Compound	Symmetry	Method	Result
FePd₉Au₂	No. 123	DFT (r2SCAN)	density of electronic states at εF 0.89 per eV per atom
Ru2VGa	P4/mmm	DFT (r2SCAN)	ε2^inter(3 eV) 35; ε2^inter(5 eV) 11
cubic BaHfS₃	-	r2SCAN+rVV10	elastic shear modulus 48.4 GPa; Young's modulus of elasticity 122 GPa; Poisson's ratio 0.26; density ρ 5.55 g/cm³; incompressibility K 83.8 GPa; universal anisotropy index (5G_V/GR + KV/KR − 6) 0.32
MgCu₂Ga	No. 225	DFT (r2SCAN)	unscreened Drude ħω_p 7.94 eV; lowest plasmon energy 14.66 eV; solar absorptance αs (opaque) 30 %; luminous transmittance T_lum for a 10 nm thin film 16 %; average imaginary part of the interband relative permittivity (800–2500 nm) 9.2
ordered Sc₃AsTe₀.₅Se₁.₅	No. 12	DFT (r2SCAN)	abs. cross section per particle volume (small sphere in water, 400–700 nm) 13 μm²/μm³; abs. cross section per particle volume (small sphere in water, 700–1350 nm) 19 μm²/μm³
YMg₂Ag₂	No. 139	DFT (r2SCAN)	Drude plasma frequency 6.06 eV; rms Fermi velocity ⟨v_F²⟩^(1/2) 7.41 ×10⁵ m/s; resistivity–mean free path product (ρλ) 10.3 ×10⁻¹⁶ Ω m²; lowest free-carrier plasma energy 5.68 eV; ωp,max 6.25 eV; ρ × λ (best axis) 9.65 ×10⁻¹⁶ Ω m²
DyFe2B2	I4/mmm	DFT (r2SCAN)	density of electronic states at εF 0.33 per eV per atom
Ca₃Cu₄Sb₄	No. 164	DFT (r2SCAN)	Cu 3d orbital occupancy per atom 9.8; centroid of the occupied Cu 3d PDOS (EF = 0) -2.93 eV; Sb 5s orbital occupancy per atom 1.7; centroid of the occupied Sb 5s PDOS (EF = 0) -9.51 eV; Sb 5p orbital occupancy per atom 4.4; centroid of the occupied Sb 5p PDOS (EF = 0) -2.59 eV
Cu₂FeSnS₄	No. 121	DFT (r2SCAN)	Cu 3d orbital occupancy per atom 9.7; normalized first moment of the occupied Cu 3d projected density of states about the VBM -2.09 eV; Fe 3d orbital occupancy per atom 6.4; normalized first moment of the occupied Fe 3d projected density of states about the VBM -3.16 eV; Sn 5s orbital occupancy per atom 1.3; normalized first moment of the occupied Sn 5s projected density of states about the VBM -8.84 eV
C13H13Br3O3	P-1	r2SCAN+SOC	VB spin splitting 0.00 meV; valence-band spin-splitting constant 0.00 eV Å; energy separation of the spin-split conduction bands 0.00 meV; conduction-band spin-splitting coefficient α 0.00 eV Å
KNaTcBr₆	No. 163	r2SCAN+rVV10	Weiss constant θ -20 K
Li₃ScBr₄Cl₂	No. 5	DFT (r2SCAN)	mean Bader charge on lithium atoms 0.92 e; mean Bader charge on scandium atoms 1.96 e; mean Bader charge on bromine atoms -0.77 e; mean Bader charge on chlorine atoms -0.82 e
MgTiPt₂	No. 123	DFT (r2SCAN)	ΔHf -0.97 eV atom⁻¹
Sr₂Ir₄AlSi₃	No. 115	DFT (r2SCAN)	abs. cross section per particle volume (small sphere in water, 400–700 nm) 18 μm²/μm³; abs. cross section per particle volume (small sphere in water, 700–1350 nm) 6.0 μm²/μm³
SrLaSbTe	No. 160	r2SCAN+rVV10	electron DOS effective mass 0.90 mₑ; conduction-band effective DOS at 300 K 2.2e+19 cm^-3; energy separation to the next conduction band 1.50 eV; hole effective mass mh* 0.61 mₑ; valence-band density-of-states effective mass 0.92 mₑ; effective density of states at the valence band edge at 300 K 2.2e+19 cm^-3
ScMg₂ZrAg₂Au₂	No. 115	DFT (r2SCAN)	ΔHf -0.47 eV atom⁻¹